Compound; Space group; Method; r2SCAN electron mean free path at 300 K [nm]
Al7Ni6MgTb2Si2; Cmmm, No. 65; phonons alone in r2SCAN, at 300 K; 12.6
ScHf4Ag2B8; P3m1; phonons alone in r2SCAN, at 300 K; 12.1
Tb4ZrAl15; R-3m; phonons alone in r2SCAN, at 300 K; 11.9
KAu2; Fd-3m; phonons alone in r2SCAN, at 300 K; 8.0
Nd2SbO; P4/nmm, No. 129; phonons alone in r2SCAN, at 300 K; 5.2
NdB2C; P4_2/mbc, No. 135; phonons alone in r2SCAN, at 300 K; 6.4
Zr3B4C; R-3m, No. 166; phonons alone in r2SCAN, at 300 K; 36.5
InAu2Dy2; P4/mbm, No. 127; phonons alone in r2SCAN, at 300 K; 4.2
Ta3TiC2N2; R-3m, No. 166; phonons alone in r2SCAN, at 300 K; 1.9
TaHoB4; P6/mmm, No. 191; phonons alone in r2SCAN, at 300 K; 25.0
Al10Ga3ZnZrSc; P4mm, No. 99; phonons alone in r2SCAN, at 300 K; 12.7
Zr8C2N3; C2/m, No. 12; phonons alone in r2SCAN, at 300 K; 3.7
fluorite-type PtAl2; Fm-3m; phonons alone in r2SCAN, at 300 K; 13.2
Nb2AlB6; P6/mmm; phonons alone in r2SCAN, at 300 K; 7.0
V5C2; C2/c; phonons alone in r2SCAN, at 300 K; 3.7
ZrNbC2; P4/nmm; phonons alone in r2SCAN, at 300 K; 2.9
NiSmB4; I4/mmm, No. 139; phonons alone in r2SCAN, at 300 K; 7.3
Mo3C2; C2/m, No. 12; phonons alone in r2SCAN, at 300 K; 1.5
Hf6O; P-31c, No. 163; phonons alone in r2SCAN, at 300 K; 4.8
LiC6; R-3m, No. 166; phonons alone in r2SCAN, at 300 K; 34.0
CoMoB; Pnma, No. 62; phonons alone in r2SCAN, at 300 K; 9.5
Co3FeY2Si4; C222, No. 21; phonons alone in r2SCAN, at 300 K; 12.3
Zn4CuNi3; I4/mmm, No. 139; phonons alone in r2SCAN, at 300 K; 21.7